Simulation summary

[BEEF-vdW] A15 V₃Sb in Pm3̄n, point defect Pb_Sb, 1 in every 8 substituted (remark: doubtful: it includes the strain energy of another functional's geometry): ΔE_sub = 1.95 eV
[r2SCAN meta-GGA] MgHfAs₂ in R3̄m (remark: doubtful: it includes the strain energy of another functional's geometry): ΔEf = -0.94 eV/atom
[MACE-MPA-0 (machine-learned potential)] MoSn₂ in I4/mcm, point defect Al_Sn, 1 in every 16 substituted: ΔE_sub = 0.24 eV
[DFT (PBEsol)] Pd₄Ag in R3̄m, (101̄1)-oriented surface, slab thickness = 9.5 Å: E_vac − EF = 4.98 eV
[EAM (force field)] Co2PdNi6 in C2/m, (001) surface, 14.2 Å film: surface energy γ = 2.14 J m-2
[r2SCAN+D3(BJ)-ATM] potassium hexafluorophosphate in R3̄, (112̄0)-oriented surface, slab thickness = 14.6 Å: surface energy γ = 0.19 J m-2
[r2SCAN meta-GGA] La₆IrCo in R3̄, (101̄0)-oriented surface, slab thickness = 7.8 Å: surface energy γ = 0.60 J m-2
[r2SCAN+D3(BJ)] Ca₅PdAg₄ in P4/mmm, (1 0 1)-oriented surface, slab thickness = 10.6 Å (remark: doubtful: it includes the strain energy of another functional's geometry): surface energy γ = 0.98 J m-2